LDA predicts that PdZn3(111) (space group Pm-3m, no. 221) (4.4 Å film) (remark: doubtful: it includes the strain energy of another functional's geometry) has a surface energy of 1.26 J/m².

r2SCAN gives the (100) surface of Hf2Nb3C2N3 (space group C2/m) (9.2 Å film) a density of states within about 0.2 eV of the Fermi level of 0.491 states/eV per atom.

AM05 predicts that SrAg6Zn6 (space group C2/m, no. 12) has a density of states within about 0.4 eV of the Fermi level of 0.320 states/eV per atom.

r2SCAN predicts that CuAgSi4P6 (space group Cm, no. 8) has an elastic Debye temperature of 488.3 K.